Computed values

[r2SCAN+rVV10] free-standing α-Al2O3 in the corundum structure (R-3c, (11-20) slab, thickness = 6 cation layers), indexed on a 4.8 × 4.8 × 13.0 Å cell, with 1 NH3 taken up on each face per 36 Å² cell (remark: not checked against measurements): surface stress along the cell's 5.12 Å edge (positive if tensile) = 0.11 N/m, surface stress perpendicular to the cell's 5.12 Å edge (positive if tensile) = 3.29 N/m, magnitude of the shear surface stress along the cell's 5.12 Å edge = 1.59 N/m
[r2SCAN+rVV10] isolated slab of 5 cation layers cleaved from bulk brookite TiO2 parallel to (210), indexed on a 9.2 × 5.4 × 5.1 Å cell, bare (remark: not checked against measurements): surface stress along the cell's 5.12 Å edge (positive if tensile) = -2.96 N/m, surface stress perpendicular to the cell's 5.12 Å edge (positive if tensile) = 0.09 N/m, magnitude of the shear surface stress along the cell's 5.12 Å edge = 0.00 N/m